First-principles data

Formula & Symmetry & System & Theory & Remark & Result \\
\hline
gas-phase protonolysis Al(CH$_{3}$CH(CH$_{3}$)O)(CH$_{3}$)$_{2}$ + HBr → Al(CH$_{3}$CH(CH$_{3}$)O)(CH$_{3}$)Br + CH$_{4}$ & - & - & PBE0-D3(BJ)//ωB97X-D3(BJ) & the same calculation in ωB97M-V missed its lab check on activation energies & activation enthalpy ΔH‡ at 298 K for the singlet pathway from isolated reactants -7.8 kJ mol⁻¹ \\
amorphous oxide of In and Zn in the atomic ratio 1:2 & - & O atom (bonded to 1 In and 3 Zn at 1.92 to 2.28 Å), sample 5, generated by quenching, no defect introduced & r2SCAN meta-GGA & such values missed their lab check; a learned potential made the glass & ¹⁷O C_Q 4.24 MHz; η (EFG) 0.13 \\
added Nb atom in a-TiSi & - & initially placed in the largest voids and relaxed, averaged over sites & r2SCAN meta-GGA & a learned potential made the glass & Bader charge of Nb at the transition state of the easiest hop 0.51 e; Bader atomic volume of Nb at the saddle point of the lowest-barrier jump 16.5 Å³; magnetic moment on Nb at the transition state for the lowest-energy-barrier hop 0 μB; first-neighbor distance of Nb at the saddle of the hop with the lowest activation energy 2.50 Å \\
F-terminated rutile GeO$_{2}$(110) (terminal fluorine 5.6 nm⁻², bridging fluorine 5.6 nm⁻²) with HF then adsorbed at a coverage of 7.5 nm⁻² & - & 1.07 nm² surface cell & r2SCAN+rVV10 & a rebuilt layer, which a real surface needn't reach; sensitive to the slab's thickness & vacuum level shift relative to the unmodified surface, referenced to the electrostatic potential deep in the slab -0.54 eV \\
initially clean rutile SnO$_{2}$(110) slab after H adsorption to 4.7 H per nm² & - & 1.29 nm² surface cell & r2SCAN+rVV10 & a rebuilt layer, which a real surface needn't reach; electrons probably enter the slab's conduction band, so it's sensitive to the cell and method; from a provisional projection; sensitive to the slab's thickness & initial mean ICOHP of intact O–Sn backbonds, surface O later bonded to 1 added H -5.78 eV; ⟨ICOHP⟩ of intact O–Sn backbonds, after modification, surface O with 1 added H -3.85 eV \\
monocation [Zn(C$_{2}$H$_{2}$N$_{3}$)(C$_{2}$H$_{3}$N$_{3}$)(H$_{2}$O)$_{4}$]⁺ in water solution & - & octahedral, singlet, ligand bound by 2 ring N, protonated at ring N; ligand, in any protonation state: 1,2,4-triazole & B3LYP-D4/C-PCM with no outer waters & - & O–H distance for the bond involving the most positive hydrogen atom 0.971 Å; vibrational zero-point energy 546.9 kJ mol⁻¹; zinc coordination number (CN) 6 \\
orthorhombic titanium disilicide & #63 & C–vacancy complex ($\mathrm{C_{i}}$–$\mathrm{V_{Ti}}$) & r2SCAN + defect scattering theory & not checked against measurements; only metastable, as the same atoms are lower as a pair & isotropic average of the dilute-limit defect resistivity per at.% 62.5 μΩ cm per at.%; dilute-limit defect resistivity per at.% for current along a 48.3 μΩ cm per at.%; specific residual resistivity along the b axis (dilute limit) 101 μΩ cm per at.%; residual resistivity increase per at.% of defects along [001], dilute limit 38.2 μΩ cm per at.% \\
amorphous InGaZnO_x (In/Ga/Zn molar ratio 2/1/3) & - & Zn atom (bonded to 4 O at 1.91 to 1.97 Å), sample 4, generated by quenching, no defect introduced & HSE06 on r2SCAN geometries & such values missed their lab check; a learned potential made the glass & electric quadrupole interaction constant C_Q(⁶⁷Zn) -21.7 MHz \\
bare Pd(111) & - & N atom (in C6H18N3Ti; bonded to 2 C and Ti) of the adsorbed product of the step Ti(NMe2)4 → Ti(NMe2)3* + NMe2*, coverage 0.95 per nm² & r2SCAN+rVV10 & the product may have lower forms & smallest bond length d(N–C) 1.44 Å; longest N–C bond length 1.45 Å; d(N–Ti) 1.91 Å; height above the topmost non-hydrogen atom of the adsorbate-free surface 3.4 Å \\
amorphous In-Zn oxide (In:Zn = 1:1) & - & Zn atom (bonded to 5 O at 2.00 to 2.32 Å), defect-free, quenched sample 6 & r2SCAN meta-GGA & such values missed their lab check; a learned potential made the glass & electric quadrupole interaction constant C_Q(⁶⁷Zn) -17.6 MHz; η (EFG) 0.47 \\
amorphous InGa$_{3}$Zn$_{2}$O$_{8}$ capped with amorphous Al$_{2}$O$_{3}$ & - & O atom (bonded to 3 Al at 1.77 to 1.84 Å; 3.1 Å from the defect's centre; 3.4 Å into the amorphous Al2O3 from the interface) at an O vacancy (charge 0; 1.2 Å into the amorphous Al2O3 from the interface) in a stack & HSE06 hybrid DFT & one small model of the interface; includes a wider rearrangement of the stack; atoms move off their sites & IAO atomic charge of oxygen in the electronic ground state -0.89 e \\
bare NiAl(110) & - & ordered monolayer of the carboxylic acid C11H5F17O2 (R-COOH → RCOO* + ½ H2, R = 1H,1H,2H,2H-perfluorodecyl), 2.47 molecules per nm², 2 per cell & rev-vdW-DF2 & - & no. of gauche bonds in tails 0 per cell; number of adsorbate–surface bonds averaged over the molecules 2 per molecule; avg. bond length, adsorbate O to substrate Al 1.90 Å \\
vitreous MgAl$_{2}$O$_{4}$ & - & one N2 molecule, most favorable site in one cell, center to nearest glass atom 2.23 Å before insertion, shortest contact after insertion 2.39 Å for N–O & r2SCAN+rVV10 & not checked against measurements; a learned potential made the glass; bonds of the glass change & E(host + dissolved gas) − E(host) − E(free gas) 1.85 eV; vibrational zero-point contribution to the solution energy E$_{sol}$ 0.08 eV \\
zincblende gallium(III) phosphide & - & S–vacancy complex ($\mathrm{S_{P}}$–$\mathrm{V_{Ga}}$), charge -1, spin 1/2, about Cs symmetry, nucleus: Ga with 4 P at 2.34 to 2.38 Å, 2.34 Å from the atom with the most spin, mean of 2 alike & PBEsol on HSE06 geometries & - & spin density integrated over the atom's Voronoi cell 0.007 electrons \\
amorphous SiO2 with 1.4 free OH per nm² & - & etch step (*O)3Si(OH) + HF(g) + H2O(g) → (*O)2SiF(OH) + *OH + H2O(g) (HF breaking the Si-O back bond, with H2O as the proton's relay), at the Si that starts bonded to O at 1.62, O at 1.64, O at 1.64 and O at 1.66 Å, whose 1.66 Å bond breaks, 1.45 nm² cell & r2SCAN+rVV10 & one patch of a glass that a learned potential made; one site of one small amorphous model; the surface is metastable, as it has a lower form & ZPE correction to the coadsorption energy of both molecules before reaction 0.21 eV; ΔZPE of reaction (isolated reactants to isolated products) 0.13 eV \\
zincblende aluminium phosphide & #216 & interstitial Mg atom ($\mathrm{Mg_{i}}$), q = +2, n$_{def}$ = 1 × 10²⁰ cm⁻³, no scattering by free carriers & PBEsol (partly with r2SCAN force constants) + T-matrix and Boltzmann transport & the same calculation in r2SCAN missed its lab check on dopants that give free carriers; the defect's scattering is probably a little low & relative reduction in κ$_{ph}$ (300 K) 35 %; defect contribution to the thermal resistivity at 300 K 6.4 m K/kW \\